Simulation summary

Sc4RhIn (F-43m) by DFT (r2SCAN) => width of the hyperbolic range of photon energy 0.00 eV, chroma C* 5, lightness L* 78, redness a* -2, yellowness b* 5, least plasma energy over polarisations 1.05 eV
SnAg6Mg (P-6m2) by DFT (r2SCAN) => width of the hyperbolic range of photon energy 0.00 eV, chroma C* 11, lightness L* 91, redness a* -6, yellowness b* 8.9, least plasma energy over polarisations 6.62 eV
PbHgTi10Sb4 (I422) by DFT (r2SCAN) => width of the hyperbolic range of photon energy 0.00 eV, chroma C* 2, lightness L* 71.6, redness a* 1, yellowness b* 2, least plasma energy over polarisations 1.16 eV
C15 W2Zr by DFT (r2SCAN) => width of the hyperbolic range of photon energy 0.00 eV, chroma C* 1, lightness L* 81.6, redness a* -1, yellowness b* 0.0, least plasma energy over polarisations 4.57 eV
Hf2Sb3Te (Cm) by r2SCAN+rVV10 => width of the hyperbolic range of photon energy 0.00 eV, chroma C* 4, lightness L* 75, redness a* -3, yellowness b* 1, least plasma energy over polarisations 2.48 eV
SnZn5La2 (Cmcm) by DFT (r2SCAN) => width of the hyperbolic range of photon energy 0.00 eV, chroma C* 1, lightness L* 79, redness a* -1, yellowness b* 0.0, least plasma energy over polarisations 1.97 eV
In4BiSb3 (P-43m) by r2SCAN+rVV10 => width of the hyperbolic range of photon energy 0.00 eV, chroma C* 4, lightness L* 69, redness a* 2, yellowness b* 4, share of sunlight that a flat surface absorbs 58 %
L12 PtNi3 by DFT (r2SCAN) => width of the hyperbolic range of photon energy 0.00 eV, chroma C* 1, lightness L* 86.7, redness a* -1, yellowness b* 1, least plasma energy over polarisations 7.00 eV
MgTh (P4/nmm) by DFT (r2SCAN) => width of the hyperbolic range of photon energy 0.00 eV, chroma C* 2, lightness L* 89, redness a* 1, yellowness b* 1, least plasma energy over polarisations 3.88 eV
SnLa4Te3 (Cmmm) by DFT (r2SCAN) => width of the hyperbolic range of photon energy 0.00 eV, chroma C* 7, lightness L* 63, redness a* 0.00, yellowness b* 7, least plasma energy over polarisations 3.54 eV
AlMn6Si (P4/mmm) by DFT (r2SCAN) => width of the hyperbolic range of photon energy 0.00 eV, chroma C* 2, lightness L* 77, redness a* 0.00, yellowness b* 2, least plasma energy over polarisations 3.18 eV
Hf2CoN2 (I4/mmm) by DFT (r2SCAN) => width of the hyperbolic range of photon energy 0.11 eV, chroma C* 5, lightness L* 68, redness a* -3, yellowness b* 3.6, least plasma energy over polarisations 2.95 eV
MgTb2Ge2 (P4/mbm) by DFT (r2SCAN) => width of the hyperbolic range of photon energy 0.00 eV, chroma C* 2, lightness L* 75, redness a* -1, yellowness b* 1, least plasma energy over polarisations 2.34 eV
Ni2LaCa (Amm2) by DFT (r2SCAN) => width of the hyperbolic range of photon energy 0.00 eV, chroma C* 0.0, lightness L* 78, redness a* 0.00, yellowness b* 0.0, least plasma energy over polarisations 2.85 eV
orthorhombic PtGe by DFT (r2SCAN) => width of the hyperbolic range of photon energy 0.00 eV, chroma C* 4, lightness L* 76, redness a* -1, yellowness b* -4, least plasma energy over polarisations 4.27 eV
D022-Ga3Ti (I4/mmm) by DFT (r2SCAN) => width of the hyperbolic range of photon energy 0.00 eV, chroma C* 4, lightness L* 78, redness a* -1, yellowness b* -4, least plasma energy over polarisations 4.49 eV